- Al2InCsCl8 [R-3]: r2SCAN+rVV10 electron effective mass for density of states calculations 0.71 mₑ, NC (300 K) 1.5e+19 cm^-3, energy distance from the lowest conduction band to the next 0.60 eV, hole eff. mass 11 mₑ, hole density-of-states effective mass 15 mₑ, effective density of states in the valence band at room temperature 1.5e+21 cm^-3
- V4SrO9 [P4/n]: r2SCAN+U electron effective mass for density of states calculations 9.7 mₑ, NC (300 K) 7.6e+20 cm^-3, gap to the next-higher conduction band in the same spin channel 0.00 eV, hole eff. mass 15 mₑ, hole density-of-states effective mass 18 mₑ, effective density of states in the valence band at room temperature 2e+21 cm^-3
- Mo2Sr3N6 [Imm2]: r²SCAN electron effective mass for density of states calculations 1.7 mₑ, NC (300 K) 5.5e+19 cm^-3, energy distance from the lowest conduction band to the next 0.50 eV, hole eff. mass 1.9 mₑ, hole density-of-states effective mass 4.6 mₑ, effective density of states in the valence band at room temperature 2.5e+20 cm^-3
- RuCdBa3O6 [R-3c]: r²SCAN electron effective mass for density of states calculations 2.0 mₑ, NC (300 K) 6.9e+19 cm^-3, gap to the next-higher conduction band in the same spin channel 0.22 eV, separation between the spin-up and spin-down conduction band minima 1.49 eV, hole eff. mass 6.0 mₑ, hole density-of-states effective mass 5.5 mₑ
- CoNa2Se2 [Ibam]: r²SCAN electron effective mass for density of states calculations 19 mₑ, NC (300 K) 2.1e+21 cm^-3, gap to the next-higher conduction band in the same spin channel 0.00 eV, hole eff. mass 1.8 mₑ, hole density-of-states effective mass 4.1 mₑ, effective density of states in the valence band at room temperature 2.1e+20 cm^-3
- C15H12N4S [P-1]: r2SCAN+rVV10 electron effective mass for density of states calculations 7.9 mₑ, NC (300 K) 5.6e+20 cm^-3, energy distance from the lowest conduction band to the next 0.02 eV, hole eff. mass 14 mₑ, hole density-of-states effective mass 10 mₑ, effective density of states in the valence band at room temperature 8.1e+20 cm^-3
- C16H12Cl2CoN8 [P-1]: r2SCAN+rVV10 electron effective mass for density of states calculations 3.3 mₑ, NC (300 K) 1.5e+20 cm^-3, gap to the next-higher conduction band in the same spin channel 0.92 eV, separation between the spin-up and spin-down conduction band minima 0.97 eV, hole eff. mass 3.5 mₑ, hole density-of-states effective mass 4.8 mₑ
- CsLiMoF6 [C2]: r2SCAN+U electron effective mass for density of states calculations 23 mₑ, NC (300 K) 2.8e+21 cm^-3, gap to the next-higher conduction band in the same spin channel 2.90 eV, separation between the spin-up and spin-down conduction band minima 1.10 eV, hole density-of-states effective mass 21 mₑ, effective density of states in the valence band at room temperature 2.5e+21 cm^-3
- BiSr2Cs2P [P4mm]: r2SCAN+rVV10 electron effective mass for density of states calculations 0.23 mₑ, NC (300 K) 2.7e+18 cm^-3, energy distance from the lowest conduction band to the next 0.30 eV, hole eff. mass 1.4 mₑ, hole density-of-states effective mass 3.4 mₑ, effective density of states in the valence band at room temperature 1.6e+20 cm^-3
- K3TeCl [P2_1/m]: r2SCAN+rVV10 electron effective mass for density of states calculations 0.41 mₑ, NC (300 K) 6.5e+18 cm^-3, energy distance from the lowest conduction band to the next 1.27 eV, hole eff. mass 1.3 mₑ, hole density-of-states effective mass 6.8 mₑ, effective density of states in the valence band at room temperature 4.5e+20 cm^-3
- CeSrNa2O4 [P2/m]: r²SCAN electron effective mass for density of states calculations 20 mₑ, NC (300 K) 2.3e+21 cm^-3, energy distance from the lowest conduction band to the next 0.14 eV, hole eff. mass 3.5 mₑ, hole density-of-states effective mass 4.9 mₑ, effective density of states in the valence band at room temperature 2.7e+20 cm^-3
- PuAg2SrF8 [Pmmm]: r²SCAN electron effective mass for density of states calculations 41 mₑ, NC (300 K) 6.5e+21 cm^-3, gap to the next-higher conduction band in the same spin channel 0.00 eV, hole eff. mass 12 mₑ, hole density-of-states effective mass 11 mₑ, effective density of states in the valence band at room temperature 8.8e+20 cm^-3
- fluorite CaF2: r²SCAN electron effective mass for density of states calculations 0.57 mₑ, NC (300 K) 1.1e+19 cm^-3, energy distance from the lowest conduction band to the next 1.90 eV, hole eff. mass 2.1 mₑ, hole density-of-states effective mass 7.5 mₑ, effective density of states in the valence band at room temperature 5.1e+20 cm^-3
- RbZnIF2 [Cmcm]: r2SCAN+rVV10 electron effective mass for density of states calculations 0.48 mₑ, NC (300 K) 8.3e+18 cm^-3, energy distance from the lowest conduction band to the next 2.09 eV, hole eff. mass 2.0 mₑ, hole density-of-states effective mass 4.6 mₑ, effective density of states in the valence band at room temperature 2.5e+20 cm^-3
- Li2CdZrF8 [I-4]: r²SCAN electron effective mass for density of states calculations 7.7 mₑ, NC (300 K) 5.3e+20 cm^-3, energy distance from the lowest conduction band to the next 0.15 eV, hole eff. mass 17 mₑ, hole density-of-states effective mass 38 mₑ, effective density of states in the valence band at room temperature 5.8e+21 cm^-3
- PuPd2O6 [P-31m]: r²SCAN electron effective mass for density of states calculations 11 mₑ, NC (300 K) 9.4e+20 cm^-3, gap to the next-higher conduction band in the same spin channel 0.24 eV, hole eff. mass 8.5 mₑ, hole density-of-states effective mass 7.1 mₑ, effective density of states in the valence band at room temperature 4.7e+20 cm^-3
- MnCu3S4 [P-43m]: r²SCAN electron effective mass for density of states calculations 8.4 mₑ, NC (300 K) 6.1e+20 cm^-3, gap to the next-higher conduction band in the same spin channel 0.00 eV, hole eff. mass 1.0 mₑ, hole density-of-states effective mass 1.6 mₑ, effective density of states in the valence band at room temperature 4.9e+19 cm^-3
- Zn2PdO4 [P4122]: r²SCAN electron effective mass for density of states calculations 2.3 mₑ, NC (300 K) 8.8e+19 cm^-3, energy distance from the lowest conduction band to the next 0.00 eV, hole eff. mass 5.9 mₑ, hole density-of-states effective mass 16 mₑ, effective density of states in the valence band at room temperature 1.6e+21 cm^-3
- PdCaF5 [Immm]: r²SCAN electron effective mass for density of states calculations 3.0 mₑ, NC (300 K) 1.3e+20 cm^-3, gap to the next-higher conduction band in the same spin channel 0.27 eV, hole eff. mass 0.42 mₑ, hole density-of-states effective mass 3.6 mₑ, effective density of states in the valence band at room temperature 1.7e+20 cm^-3
- CrAgRb2Cl6 [P-3m1]: r2SCAN+U+rVV10 electron effective mass for density of states calculations 7.0 mₑ, NC (300 K) 4.7e+20 cm^-3, gap to the next-higher conduction band in the same spin channel 0.09 eV, hole eff. mass 10 mₑ, hole density-of-states effective mass 16 mₑ, effective density of states in the valence band at room temperature 1.5e+21 cm^-3
- LiScSi2O6 [C2/c]: r²SCAN electron effective mass for density of states calculations 9.6 mₑ, NC (300 K) 7.4e+20 cm^-3, energy distance from the lowest conduction band to the next 0.00 eV, hole eff. mass 4.2 mₑ, hole density-of-states effective mass 7.2 mₑ, effective density of states in the valence band at room temperature 4.8e+20 cm^-3
- C40H24S2 [P-1]: r2SCAN+rVV10 electron effective mass for density of states calculations 2.2 mₑ, NC (300 K) 7.9e+19 cm^-3, energy distance from the lowest conduction band to the next 1.71 eV, hole eff. mass 1.9 mₑ, hole density-of-states effective mass 5.6 mₑ, effective density of states in the valence band at room temperature 3.3e+20 cm^-3
- Pb3Y2Sn3S12 [Pmc21]: r²SCAN electron effective mass for density of states calculations 0.41 mₑ, NC (300 K) 6.6e+18 cm^-3, energy distance from the lowest conduction band to the next 0.35 eV, hole eff. mass 1.3 mₑ, hole density-of-states effective mass 1.9 mₑ, effective density of states in the valence band at room temperature 6.6e+19 cm^-3
- Mn5(HAsO4)2(AsO4)2·4H2O [C2/c]: r2SCAN+U electron effective mass for density of states calculations 0.28 mₑ, NC (300 K) 3.7e+18 cm^-3, gap to the next-higher conduction band in the same spin channel 1.38 eV, separation between the spin-up and spin-down conduction band minima 0.08 eV, hole density-of-states effective mass 13 mₑ, effective density of states in the valence band at room temperature 1.2e+21 cm^-3